First-principles data

Calculations on CdLi2Se3SnTe (space group Cm) with MACE-MPA-0 (machine-learned potential) yield a Voigt–Reuss–Hill shear modulus of 12.60 GPa, a modulus of elasticity (Hill average) of 32.62 GPa, a highest phonon frequency at q = 0 for the cell used in the calculation of 330.5 cm⁻¹, a mixing energy relative to Li2CdSnTe4 and Li2CdSnSe4 in the I-42m structure of 6.433 meV per atom, a Poisson's ratio from the Hill-averaged bulk and shear moduli of 0.294 and a polycrystalline longitudinal sound velocity of 3.125 km/s.

With PBEsol, we obtain for LaPt2Sb2Sr (space group P-3m1) a bulk modulus K of 78 GPa.